DFT results

1. intermetallic AuNi3Sn3 (Cm), (010)-oriented surface, 6.0-Å-thick slab: r2SCAN surface energy 1.20 J/m2
2. rubidium copper vanadium sulfide Rb2CuVS4 (Fddd), Ti substitutional on vanadium, 1 out of 4: HSE06 theoretical widest DOS gap near the Fermi level E_F 2.054 eV, theoretical energy of the lowest unoccupied state relative to the highest occupied state 0.000 eV, total spin magnetic moment of the cell 1 μ_B, largest local magnetic moment (spin contribution) 0.140 μ_B
3. Ti4Ni2P3 (Amm2): r2SCAN density of states within about 0.2 eV of the Fermi energy 0.514 states/eV per atom
4. hafnium zirconium molybdenum sulfide HfZrMoS6 (P312): SCAN+rVV10 E_form -1.35 eV/atom
5. cesium copper fluoride CsCuF3 (P4/mbm), (101)-oriented surface, 11.7-Å-thick slab: SOGGA net magnetization 0.03 μB per atom
6. ordered CdS0.8Se0.2 (R-3m): MACE-MPA-0 (machine-learned potential) (remark: without LO-TO splitting) highest-frequency Γ mode without LO–TO splitting 249 1/cm
7. manganese hafnium antimonide MnHfSb2 (P-3m1), (10-10)-oriented surface, 10.3-Å-thick slab: HSE12 net magnetization 1.12 μB per atom
8. intermetallic MgScTi4Ni6 (I4/mmm): r2SCAN E_form -0.38 eV/atom
9. niobium molybdenum oxide NbMoO5 (P4/nmm), N substitutional on O (next to 1 Nb), 1 out of 20: r2SCAN density of states within about 0.4 eV of the Fermi energy 0.272 states/eV per atom
10. intermetallic MgLa2Pt3Sn4 (P-4m2), neutral Mg on the Sn site (site 3 of 3), 30 atoms per supercell: PBEsol density of states within about 0.4 eV of the Fermi energy 0.468 states/eV per atom
11. Zr3RhCu2Al3 (P-62m): WC density of states within about 0.4 eV of the Fermi energy 0.771 states/eV per atom
12. intermetallic MoRhCo2 (P3m1), (11-20)-oriented surface, 6.6-Å-thick slab: PBEsol density of states within about 0.2 eV of the Fermi energy 1.319 states/eV per atom, spin polarization P close to the Fermi level -33.31 %, largest local magnetic moment (spin contribution) 1.918 μ_B
13. intermetallic Nb3In (Pm-3n), Ga substitutional on In, 1 out of 8: r2SCAN density of states within about 0.4 eV of the Fermi energy 1.227 states/eV per atom
14. intermetallic CaCo2Sn2 (I4/mmm), (100)-oriented surface, 8.3-Å-thick slab: MS1 density of states within about 0.2 eV of the Fermi energy 0.567 states/eV per atom, spin polarization P close to the Fermi level -29.15 %, largest local magnetic moment (spin contribution) 1.847 μ_B
15. TaSe2 (P-6m2): HSE12s density of states within about 0.4 eV of the Fermi energy 0.569 states/eV per atom
16. cubic diindium trioxide, Mn substitutional on In (site 1 of 2), 1 out of 16: HSE06 (remark: doubtful) theoretical widest DOS gap near the Fermi level E_F 1.787 eV; vs experiment: undoped In2O3 (cubic, Ia-3): band gap 2.8 eV (direct)
17. lanthanum gold germanide La2AuGe (Fm-3m), (110)-oriented surface, 10.5-Å-thick slab: PET-OMat-S (machine-learned potential) surface energy 0.64 J/m2
18. C38-type manganese aluminum germanide, Pd substitutional on Al, 1 out of 8: PBEsol+DMFT maximum PM-phase persistent d-shell moment 1.905 μ_B, largest instantaneous d-electron local moment 2.565 μ_B
19. magnesium silicide Mg3Si2 (P4/mbm), neutral interstitial Mg, Si-rich limit, 40-atom supercell: rev-vdW-DF2 (remark: doubtful: it includes the strain energy of another functional's geometry) formation energy E_f 2.03 eV
20. intermetallic Be12Pd (I4/mmm), Ag substitutional on Pd, 1 out of 4: PBEsol substitution energy E_sub 2.21 eV
21. strontium tin sulfide SrSnS3 (Cmcm): evGW0@r2SCAN theoretical widest DOS gap near the Fermi level E_F 1.296 eV, theoretical energy of the lowest unoccupied state relative to the highest occupied state 1.296 eV
22. CdI2-type hafnium(IV) telluride, two-dimensional (2D) nanosheet, 1 monolayer: r2SCAN work function φ 4.77 eV
23. C15 ZrMo2, Ta substitutional on Zr, 1 out of 8: PBEsol substitution energy E_sub 0.54 eV
24. La3InSn3 (C2/m), (001) surface, 14.7 Å film: r2SCAN work function φ 2.97 eV
25. Cd4 Hg1 S3 Te2 (Cm), Bi substitutional on Te (next to 2 Cd and 2 Hg), 1 out of 6: PET-MAD-S 1.6 (machine-learned potential) substitution energy E_sub 1.50 eV
26. intermetallic CaLa2Pd3 (P4/mmm), Y substitutional on La, 1 out of 8: HSE06 density of states within about 0.4 eV of the Fermi energy 0.502 states/eV per atom
27. Hf4 N2 S1 Zn1 (P-6m2), neutral interstitial N, 32-atom supercell, elemental reference states: LDA (remark: doubtful: it includes the strain energy of another functional's geometry) formation energy E_f -1.53 eV
28. intermetallic MgLa2Y (P4mm), neutral Y on the La site (next to 8 La and 4 Y), 32-atom supercell, elemental reference states: r2SCAN+SOC (remark: doubtful: it includes the strain energy of another functional's geometry) formation energy E_f 0.07 eV
29. CdHg2Te3 (P3m1), neutral Cd vacancy (site 1 of 2), 36-atom cell, from the pure elements: r2SCAN+D3(BJ) (remark: doubtful: it includes the strain energy of another functional's geometry) formation energy E_f 2.56 eV
30. ordered In0.5Ga0.5As (P-4m2), (100)-oriented surface, 18.7-Å-thick slab: r2SCAN IP 5.01 eV
31. Cs2NiCl5 (I4mm), (100) surface, 10.8 Å film: r2SCAN largest local magnetic moment (spin contribution) 0.871 μ_B
32. lutetium ruthenium oxide Lu6RuO12 (R-3), neutral Li interstitial, 38 atoms per supercell: PBEsol density of states within about 0.4 eV of the Fermi energy 0.248 states/eV per atom, spin polarization P close to the Fermi level 69.70 %, total spin magnetic moment of the cell 5 μ_B, largest local magnetic moment (spin contribution) 1.516 μ_B